{"formula": "TiRu", "sg": "Pm-3m", "case": "one C atom captured by the Ti monovacancy", "xc": "PBEsol on rescaled r2SCAN geometries", "remark": "not checked against measurements", "common logarithm of the vacancy content per matrix atom that puts half of the C in C–vacancy complexes at 100 °C": -7.3, "common logarithm of the vacancy content per matrix atom that puts half of the C in C–vacancy complexes at 400 °C": -4.5, "common logarithm of the vacancy content per matrix atom that puts half of the C in C–vacancy complexes at 800 °C": -3.2}
{"formula": "titanium diboride", "sg": "P6/mmm", "case": "one C atom captured by the Ti monovacancy", "xc": "RPBE on rescaled r2SCAN geometries", "remark": "not checked against measurements", "common logarithm of the vacancy content per matrix atom that puts half of the C in C–vacancy complexes at 100 °C": -48.0, "common logarithm of the vacancy content per matrix atom that puts half of the C in C–vacancy complexes at 400 °C": -27.0, "common logarithm of the vacancy content per matrix atom that puts half of the C in C–vacancy complexes at 800 °C": -17.2}
{"formula": "vanadium disilicide", "sg": "P6222", "case": "C at a vacancy trap on the V sublattice", "xc": "PBEsol on rescaled r2SCAN geometries", "remark": "not checked against measurements", "common logarithm of the vacancy content per matrix atom that puts half of the C in C–vacancy complexes at 100 °C": -11.3, "common logarithm of the vacancy content per matrix atom that puts half of the C in C–vacancy complexes at 400 °C": -6.7, "common logarithm of the vacancy content per matrix atom that puts half of the C in C–vacancy complexes at 800 °C": -4.6}
{"formula": "AlMo3", "sg": "Pm-3n", "case": "one C atom captured by the Mo monovacancy", "xc": "PBEsol on rescaled r2SCAN geometries", "remark": "not checked against measurements", "common logarithm of the vacancy content per matrix atom that puts half of the C in C–vacancy complexes at 100 °C": -25.8, "common logarithm of the vacancy content per matrix atom that puts half of the C in C–vacancy complexes at 400 °C": -14.6, "common logarithm of the vacancy content per matrix atom that puts half of the C in C–vacancy complexes at 800 °C": -9.5}
{"formula": "gold", "sg": "Fm-3m", "case": "C at a vacancy trap site", "xc": "r2SCAN+rVV10 on rescaled r2SCAN geometries", "remark": "not checked against measurements", "common logarithm of the vacancy content per matrix atom that puts half of the C in C–vacancy complexes at 100 °C": -3.4, "common logarithm of the vacancy content per matrix atom that puts half of the C in C–vacancy complexes at 400 °C": -2.2, "common logarithm of the vacancy content per matrix atom that puts half of the C in C–vacancy complexes at 800 °C": -1.6}